| Compound | System | Theory | Result |
|---|---|---|---|
| CH3CHCHC on Ir(211) | - | rev-vdW-DF2 | Bader net charge Q_ads -0.37 e; adsorption-induced work function change at a coverage of one adsorbate per 1.09 nm² -0.52 eV; top harmonic vibrational frequency of the adsorbed species 3020 cm-1 |
| tetrakis(dimethylamido)hafnium(IV) on the bare (111) face of rhodium | coverage 1.01 per nm², intact | r²SCAN+rVV10 | sum of the net atomic Bader charges over the adsorbate 0.26 e; work function change upon adsorption -1.87 eV |